| compound | case | method | remark | Maxwellian electron-impact ionization rate coefficient at T_e = 2 eV [m³/s] | Maxwellian electron-impact ionization rate coefficient at T_e = 3 eV [m³/s] | Maxwellian electron-impact ionization rate coefficient at T_e = 5 eV [m³/s] | Maxwellian electron-impact ionization rate coefficient at T_e = 10 eV [m³/s] |
|---|---|---|---|---|---|---|---|
| gaseous MgO | name: magnesium monoxide | binary-encounter-Bethe (BEB) theory on G0W0 levels//ωB97X-D3(BJ) | not checked against measurements; spin-contaminated | 4.9e-16 | 2.7e-15 | 1.2e-14 | 4.6e-14 |